Calculated properties

La8AgAl2 [Immm]; r2SCAN; R(450 nm) 65 %; R(550 nm) 69 %; R(633 nm) 67 %; R(650 nm) 67 %
Ca2Ni3RuGe4 [P-4m2]; r2SCAN; R(450 nm) 44 %; R(550 nm) 56 %; R(633 nm) 60 %; R(650 nm) 61 %
Y4Mg3Ru2 [P2/m]; r2SCAN; R(450 nm) 53 %; R(550 nm) 53 %; R(633 nm) 58 %; R(650 nm) 58 %
Pd5Pt2Al [Pbam]; r2SCAN; R(450 nm) 64 %; R(550 nm) 68 %; R(633 nm) 72 %; R(650 nm) 72 %
Zr3Co2RuGa3 [P-62m]; r2SCAN; R(450 nm) 51 %; R(550 nm) 52 %; R(633 nm) 52 %; R(650 nm) 52 %
Mg2RhTe [Cmcm]; r2SCAN; R(450 nm) 34 %; R(550 nm) 36 %; R(633 nm) 36 %; R(650 nm) 36 %
FeNi [P-6m2]; r2SCAN; R(450 nm) 61 %; R(550 nm) 55 %; R(633 nm) 62 %; R(650 nm) 64 %
Ba3Rh2Sn4 [C2/m]; r2SCAN; R(450 nm) 41 %; R(550 nm) 44 %; R(633 nm) 45 %; R(650 nm) 45 %
CaLaMg [P4/nmm]; r2SCAN; R(450 nm) 59 %; R(550 nm) 68 %; R(633 nm) 68 %; R(650 nm) 68 %
PuTc2Ge2C [P4/mmm]; r2SCAN; R(450 nm) 46 %; R(550 nm) 51 %; R(633 nm) 51 %; R(650 nm) 51 %
Sc2Au8Ga [Immm]; r2SCAN; R(450 nm) 53 %; R(550 nm) 62 %; R(633 nm) 65 %; R(650 nm) 66 %
Pd5AgGe [P4/mmm]; r2SCAN; R(450 nm) 52 %; R(550 nm) 58 %; R(633 nm) 59 %; R(650 nm) 60 %
Ca5LaMg6 [Immm]; r2SCAN; R(450 nm) 52 %; R(550 nm) 62 %; R(633 nm) 58 %; R(650 nm) 58 %
GdRuCu [Imma]; r2SCAN; R(450 nm) 56 %; R(550 nm) 58 %; R(633 nm) 60 %; R(650 nm) 60 %
Pr2MgGe2 [P4/mbm]; r2SCAN; R(450 nm) 47 %; R(550 nm) 48 %; R(633 nm) 47 %; R(650 nm) 47 %
SrAg2GeTe4 [I222]; r²SCAN+rVV10; R(450 nm) 34 %; R(550 nm) 38 %; R(633 nm) 34 %; R(650 nm) 34 %